DFT results

formula	case	functional	remark	result
amorphous SiO2 with 4.1 OH per nm²	Mo(CO)6 adsorbed on a full inhibitor layer of methanesulfonic acid (bound by MeSO3H + OH* → CH3SO3* + H2O; 3.4 per nm²), less one molecule per cell,, 1.45 nm² cell	transition-state theory on HSE06-D3(BJ)//r2SCAN+rVV10	not checked against measurements; one patch of a glass that a learned potential made; the slab has a lower form; with estimated vibrations	Ea(molecular desorption, 250 °C) in the Arrhenius rate law 0.85 eV; log10(k_des/s⁻¹) for molecular desorption at 150 °C 6.3; log10(k_des/s⁻¹) for molecular desorption at 250 °C 8.2; log10(k_des/s⁻¹) for molecular desorption at 350 °C 9.5
clean TiN(100) surface	tetrakis(dimethylamido)zirconium adsorbed on a full inhibitor layer of aniline (bound by aniline → C6H6N* + ½ H2; 4.5 per nm²), less one molecule per cell,, 1.78 nm² cell	transition-state theory on optB88-vdW//r2SCAN+rVV10	not checked against measurements; with estimated vibrations	Ea(molecular desorption, 250 °C) in the Arrhenius rate law 0.88 eV; log10(k_des/s⁻¹) for molecular desorption at 150 °C 8.5; log10(k_des/s⁻¹) for molecular desorption at 250 °C 10.5; log10(k_des/s⁻¹) for molecular desorption at 350 °C 11.9
amorphous Si3N4, surface groups: 4.3 NH2/nm² + 4.3 NH/nm²	Mo(CO)6 adsorbed on a full inhibitor layer of butyltrihydroxysilane (bound by Si(nBu)(OH)3 + NH2* → SiC4H11O3* + NH3; 3.4 per nm²), 1.16 nm² cell	transition-state theory on ωB97M-V//r2SCAN+rVV10	not checked against measurements; one patch of a glass that a learned potential made; the slab has a lower form; with estimated vibrations	Ea(molecular desorption, 250 °C) in the Arrhenius rate law 0.45 eV; log10(k_des/s⁻¹) for molecular desorption at 150 °C 11.1; log10(k_des/s⁻¹) for molecular desorption at 250 °C 12.1; log10(k_des/s⁻¹) for molecular desorption at 350 °C 12.8
bare W(110)	MoCl5 adsorbed on a full inhibitor layer of ethanethiol (bound by EtSH → C2H5S* + ½ H2; 6.1 per nm²), 1.48 nm² cell	transition-state theory on optB88-vdW//r2SCAN+rVV10	not checked against measurements; each molecule is taken to wait as the bound ion; the adsorbed precursor is ionized, so this holds only at about one per cell; with estimated vibrations	Ea(molecular desorption, 400 °C) in the Arrhenius rate law 1.42 eV; log10(k_des/s⁻¹) for molecular desorption at 250 °C 3.1; log10(k_des/s⁻¹) for molecular desorption at 400 °C 6.2; log10(k_des/s⁻¹) for molecular desorption at 550 °C 8.1